| Crystal | Space group | System | Method | Average DOS within approximately ±0.2 eV of the Fermi level [states/eV per atom] | Mean carrier speed at the Fermi energy [10⁵ m/s] |
|---|---|---|---|---|---|
| MgZr2Mo | P4/mmm | +2.25% uniaxial strain along [001] | HSE | 0.690 | 3.979 |